Simulation summary

La3Au4Zn4 (Immm) by r2SCAN meta-GGA -> unscreened plasma energy of free electrons 4.30 eV, least unscreened plasma energy over polarisations 3.30 eV, lowest plasmon 11.87 eV, plasmonic quality −ε1/ε2 at 633 nm 0.65, sunlight absorbed by an opaque piece 33 %, daylight through a 10 nm film 34 %
AuAg₂Sr₂ (C2/m, #12) by r2SCAN meta-GGA -> unscreened plasma energy of free electrons 3.45 eV, least unscreened plasma energy over polarisations 3.06 eV, lowest plasmon 7.67 eV, plasmonic quality −ε1/ε2 at 633 nm 0.44, sunlight absorbed by an opaque piece 38 %, daylight through a 10 nm film 37 %
Hg₄Ra (I4/mmm, #139) by r2SCAN meta-GGA -> unscreened plasma energy of free electrons 4.29 eV, least unscreened plasma energy over polarisations 3.89 eV, lowest plasmon 6.61 eV, plasmonic quality −ε1/ε2 at 633 nm 0.47, sunlight absorbed by an opaque piece 37 %, daylight through a 10 nm film 27 %
AuPdY₂ (P4/mmm, #123) by r2SCAN meta-GGA -> unscreened plasma energy of free electrons 5.99 eV, lowest plasmon 10.95 eV, plasmonic quality −ε1/ε2 at 633 nm 0.48, sunlight absorbed by an opaque piece 38 %, daylight through a 10 nm film 52 %, width of hyperbolic range 0.00 eV
Sc₄YAs₅ (Immm, #71) by r2SCAN meta-GGA -> unscreened plasma energy of free electrons 2.41 eV, lowest plasmon 16.98 eV, sunlight absorbed by an opaque piece 58 %, daylight through a 10 nm film 32 %, width of hyperbolic range 0.00 eV, mean interband ε2 from 800 to 2500 nm 7.6
Al₅PtIrSr (Imm2, #44) by r2SCAN meta-GGA -> unscreened plasma energy of free electrons 4.77 eV, least unscreened plasma energy over polarisations 3.95 eV, lowest plasmon 15.17 eV, plasmonic quality −ε1/ε2 at 633 nm 0.61, sunlight absorbed by an opaque piece 38 %, daylight through a 10 nm film 36 %
beta-AlYbB₄ by r2SCAN meta-GGA -> unscreened plasma energy of free electrons 3.34 eV, least unscreened plasma energy over polarisations 2.26 eV, lowest plasmon 19.82 eV, sunlight absorbed by an opaque piece 48 %, daylight through a 10 nm film 40 %, width of hyperbolic range 0.00 eV
Pt₃OsTh₂Si₄ (P4̄m2, #115) by r2SCAN meta-GGA -> unscreened plasma energy of free electrons 3.48 eV, least unscreened plasma energy over polarisations 2.34 eV, lowest plasmon 17.85 eV, sunlight absorbed by an opaque piece 51 %, daylight through a 10 nm film 21 %, width of hyperbolic range 0.00 eV